[r²SCAN] MoNbSeTe3 [P3m1], vanadium on the Nb site, 1 in 4: electronic DOS in a window of about ±0.4 eV centered on the Fermi energy = 0.281 states/eV per atom, spin polarization near the Fermi level = -23.50 %, net spin magnetization integrated over the cell = 3.449 μB, max. atomic spin moment m_s = 1.656 μB
[rVV10] NbZrHfS6 [P312], atomically thin sheet, 2 layers: cleavage energy E_cl = 0.4 J/m²